crystal  space group  case  functional  total magnetic moment per atom [μ_B/atom]
CoNiP2Sr  F222  F222 order  SCAN+rVV10  0.21